Calculations on anatase TiO2 with 4 Mg for Ti and 8 Sb for Ti in 12 formula units (lowest arrangement found, stress-free) with DFT-LDA (remark: the same calculation in r2SCAN+rVV10 missed its lab check; these methods wrongly put other TiO2 phases below rutile) yield an energy relative to rutile of 373.3 meV per formula unit. Calculations on a hydroxyl's O at interstitial H (charge +1) in a-In–Ga–Zn–O with cation ratio In:Ga:Zn = 2:3:1 with LAK on r2SCAN geometries (remark: such values missed their lab check; a learned potential made the glass; some sites aren't minima in HSE06; some sites include a lasting rearrangement of the glass) yield a mean magnitude of the ¹⁷O quadrupolar coupling constant C_Q over 34 sites of 5.75 MHz, a smallest absolute ¹⁷O quadrupole coupling constant C_Q among 34 sites of 3.72 MHz, an upper end of the range of ¹⁷O C_Q magnitudes across 34 sites of 7.44 MHz, a 1σ scatter of absolute ¹⁷O C_Q values over 34 sites of 0.73 MHz, a ⟨abs(C_Q)⟩ of ¹⁷O over 4 sites bonded to 2 Ga of 6.01 MHz and a mean absolute ¹⁷O NQCC (C_Q) for the 3 sites with a first coordination shell of 2 In and 1 Zn of 4.55 MHz.